With r2SCAN+rVV10, we obtain for Y2RhGa3 [P63/mmc] a formation energy of -0.83 eV/atom. Calculations on the (100) surface of CrPd2Au6 [C2/m] (11.5 Å film) with HSE06 (remark: not the ground state) yield a magnetic moment of 0.49 μB/atom.